DFT results

trigonal Ag2 Pd7 (P-31m), (10-10) surface plane, 8.3 Å thick film by GGA-PBEsol → density of states within about 0.2 eV of the Fermi energy 1.603 states/eV per atom
hexagonal Pd2 Sn3 (P6_3/mmc), (0001) surface plane, 13.0 Å thick film by WC (remark: doubtful) → density of states within about 0.2 eV of the Fermi energy 0.487 states/eV per atom
Ta3Nb4Mn (P4/mmm) by HISS (remark: doubtful: the cells may be in different spin or electronic states, so their differences needn't come from the stated change) → density of states within about 0.2 eV of the Fermi energy 0.893 states/eV per atom
orthorhombic Ir1 Si1 Zr1 (Pnma), (1 0 0) surface plane, 13.0 Å thick film by r2SCAN+SOC → density of states within about 0.2 eV of the Fermi energy 0.608 states/eV per atom
monoclinic C4 Ru1 Sr3 (C2/m) by r²SCAN → density of states within about 0.2 eV of the Fermi energy 0.135 states/eV per atom
trigonal Au1 Cu2 In1 Sn4 (P-3m1), (11-20) surface plane, 10.8 Å thick film by GGA-PBEsol → density of states within about 0.2 eV of the Fermi energy 0.437 states/eV per atom
monoclinic Ag2 Pd5 (C2/c), (0 0 1) surface plane, 10.7 Å thick film by LDA → density of states within about 0.2 eV of the Fermi energy 1.637 states/eV per atom
orthorhombic Ga1 Pt2 Sc2 (Immm), (1 0 0) surface plane, 8.5 Å thick film by mBEEF → density of states within about 0.2 eV of the Fermi energy 0.704 states/eV per atom
rhombohedral Al2 Ba2 Pt1 (R-3m) by LDA → density of states within about 0.2 eV of the Fermi energy 0.950 states/eV per atom
RhNi3Al4 (P4/mmm), (110) surface, 10.2 Å film by r2SCAN+rVV10 → density of states within about 0.2 eV of the Fermi energy 0.489 states/eV per atom
hexagonal In1 La3 Ru1 (P6_3/mmc), (10-10) surface plane, 6.5 Å thick film by GGA-PBEsol → density of states within about 0.2 eV of the Fermi energy 1.219 states/eV per atom
In2 Pd2 Zn1, (100)-oriented slab, film thickness ~10 Å, plane indexed on the ordered lattice, Tl replacing the outermost In atoms by HSE → density of states within about 0.2 eV of the Fermi energy 0.356 states/eV per atom
MgMnSi (P4/nmm), (100) surface, 3.8 Å film by LDA → density of states within about 0.2 eV of the Fermi energy 0.721 states/eV per atom, near-E_F spin polarization -34.89 %, maximum atom-resolved spin moment 3.115 μB
Sc2InSe (P63/mmc), (11-20) surface, 3.6 Å film by GGA-PBEsol → density of states within about 0.2 eV of the Fermi energy 1.202 states/eV per atom
tetragonal Ga1 Ir2 Zn1 (P4/mmm) by HISS → density of states within about 0.2 eV of the Fermi energy 0.171 states/eV per atom, average electron speed at the Fermi level 12.30 10⁵ m/s
Y4CuZn2Ga (R-3m), (11-20) surface, 4.9 Å film by HSE → density of states within about 0.2 eV of the Fermi energy 0.918 states/eV per atom
B1 Ir1, (11-20)-oriented slab, ≈14 Å thick, Ir → Ru substitution at the outermost Ir sites by vdW-DF2 → density of states within about 0.2 eV of the Fermi energy 0.448 states/eV per atom
tetragonal C2 N1 Nb1 Ti2 (I4mm), (1 0 0) surface plane, 9.2 Å thick film by GGA-PBEsol → density of states within about 0.2 eV of the Fermi energy 0.399 states/eV per atom
tetragonal Fe2 Ge2 Y1 (I4/mmm) by optB88-vdW → density of states within about 0.2 eV of the Fermi energy 0.963 states/eV per atom, near-E_F spin polarization -49.21 %, maximum atom-resolved spin moment 0.548 μB
Rh4Pt5Zn (P4/mmm) by HSE → density of states within about 0.2 eV of the Fermi energy 0.892 states/eV per atom
tetragonal Pd1 Pt5 Zn4 (P4/mmm) by HISS → density of states within about 0.2 eV of the Fermi energy 0.278 states/eV per atom
hexagonal Ba1 Pt1 Zn1 (P6_3/mmc), (11-20) surface plane, 8.8 Å thick film by HSE → density of states within about 0.2 eV of the Fermi energy 0.359 states/eV per atom
tetragonal Ni1 Ru4 Zr5 (P4/mmm), (1 0 1) surface plane, 9.5 Å thick film by r2SCAN+rVV10 (remark: doubtful) → density of states within about 0.2 eV of the Fermi energy 0.716 states/eV per atom
tetragonal Fe1 Ni5 Pd2 (I4/mmm), (1 0 0) surface plane, 7.3 Å thick film by HSE → density of states within about 0.2 eV of the Fermi energy 0.255 states/eV per atom, near-E_F spin polarization -16.96 %, maximum atom-resolved spin moment 3.486 μB
monoclinic C4 Hf2 Nb1 W1 (C2/m), (0 1 0) surface plane, 4.7 Å thick film by r²SCAN → density of states within about 0.2 eV of the Fermi energy 0.424 states/eV per atom
Al (P4132), (001) surface, 6.9 Å film by LDA → density of states within about 0.2 eV of the Fermi energy 0.482 states/eV per atom
PtPdSi2 (Pmc21) by r²SCAN → density of states within about 0.2 eV of the Fermi energy 0.234 states/eV per atom
monoclinic Ag1 Al5 Co2 Cu2 (Cm) by HSE → density of states within about 0.2 eV of the Fermi energy 0.244 states/eV per atom
tetragonal C4 Hf1 Nb2 V1 (I4/mmm), (1 0 0) surface plane, 6.6 Å thick film by optPBE-vdW → density of states within about 0.2 eV of the Fermi energy 0.430 states/eV per atom
Ga2Al (P4/mmm), (001) surface, 12.2 Å film by LDA (VWN) (remark: doubtful) → density of states within about 0.2 eV of the Fermi energy 0.346 states/eV per atom
NbMoS2Se2 (C2/m), sheet, 2 layers by rVV10 → density of states within about 0.2 eV of the Fermi energy 0.598 states/eV per atom
tetragonal Mo2 Ta3 W1 (P4/mmm), (1 1 0) surface plane, 6.8 Å thick film by GGA-PBEsol → density of states within about 0.2 eV of the Fermi energy 1.074 states/eV per atom